Computed values

tetragonal CaLaPd5As2 (calcium lanthanum palladium arsenide) (P4/mmm), neutral Ca vacancy defect (v(Ca)), simulation box of 36 atoms by r2SCAN → average outward breathing displacement of the defect's nearest neighbours -0.103 angstrom, maximum host-atom displacement 0.169 angstrom
Cd3Sn3WO12 (R3), neutral Cd vacancy, 38-atom cell by HSE06 → average outward breathing displacement of the defect's nearest neighbours 0.155 angstrom, maximum host-atom displacement 0.632 angstrom
Ba3LaAg4 (P4/mmm), neutral Ba-on-La antisite, 32-atom cell by r2SCAN → average outward breathing displacement of the defect's nearest neighbours 0.176 angstrom, maximum host-atom displacement 0.176 angstrom
tetragonal intermetallic ZrCoPt2 (I4/mmm), neutral antisite Pt on the Co sublattice (Pt(Co)), simulation box of 36 atoms by r2SCAN → average outward breathing displacement of the defect's nearest neighbours 0.028 angstrom, maximum host-atom displacement 0.045 angstrom
CaCu4In8 (C2/m), neutral In vacancy (site 1 of 4), 26-atom cell by r2SCAN → average outward breathing displacement of the defect's nearest neighbours -0.041 angstrom, maximum host-atom displacement 0.324 angstrom
triclinic Y6Si2SbTe3 (P-1), neutral Si vacancy defect (v(Si)), simulation box of 36 atoms by r2SCAN → average outward breathing displacement of the defect's nearest neighbours 0.127 angstrom, maximum host-atom displacement 0.180 angstrom
tetragonal intermetallic SrAu2ZnSn (I-4m2), neutral antisite Sn on the Au sublattice (Sn(Au)), simulation box of 25 atoms by r2SCAN → average outward breathing displacement of the defect's nearest neighbours 0.058 angstrom, maximum host-atom displacement 0.120 angstrom
tetragonal Co5NiSe8 (cobalt nickel selenide) (I-4m2), neutral antisite Ni on the Se sublattice (Ni(Se)) (next to 4 Co), simulation box of 28 atoms by r2SCAN (remark: doubtful) → average outward breathing displacement of the defect's nearest neighbours -0.013 angstrom, maximum host-atom displacement 0.113 angstrom
tetragonal V2S (vanadium sulfide) (P4/nmm), neutral S vacancy defect (Va(S)), simulation box of 24 atoms by r²SCAN+D3(BJ) → average outward breathing displacement of the defect's nearest neighbours -0.013 angstrom, maximum host-atom displacement 0.090 angstrom
BaPtPd2 (C2/m), neutral Pd vacancy, 36-atom cell by r2SCAN → average outward breathing displacement of the defect's nearest neighbours -0.049 angstrom, maximum host-atom displacement 0.286 angstrom
Sc4Ru3Ga (R-3m), neutral Sc vacancy (next to 1 Ga, 7 Ru and 6 Sc), 32-atom cell by r2SCAN → average outward breathing displacement of the defect's nearest neighbours -0.266 angstrom, maximum host-atom displacement 2.820 angstrom
monoclinic FeB2O4 (C2/c), neutral O vacancy defect (v(O)) (3-fold site), simulation box of 28 atoms by HSE06 (remark: not the ground state) → average outward breathing displacement of the defect's nearest neighbours -0.177 angstrom, maximum host-atom displacement 0.239 angstrom
SnSi2As4 (P-42m), neutral As-on-Sn antisite, 28-atom cell by r2SCAN → average outward breathing displacement of the defect's nearest neighbours -0.066 angstrom, maximum host-atom displacement 0.092 angstrom
trigonal Ga6As5Sb (P3m1), neutral As vacancy defect (v(As)) (site 1 of 5), simulation box of 36 atoms by PBEsol → average outward breathing displacement of the defect's nearest neighbours -0.574 angstrom, maximum host-atom displacement 2.028 angstrom
trigonal Sr3HfV2O9 (strontium hafnium vanadium oxide) (P-3m1), neutral O vacancy defect (Va(O)) (next to 2 V), simulation box of 30 atoms by r2SCAN → average outward breathing displacement of the defect's nearest neighbours 0.081 angstrom, maximum host-atom displacement 0.268 angstrom
tetragonal intermetallic LaHf2Ir2 (I4/mmm), neutral Ir vacancy defect (v(Ir)), simulation box of 25 atoms by r2SCAN → average outward breathing displacement of the defect's nearest neighbours 0.005 angstrom, maximum host-atom displacement 0.052 angstrom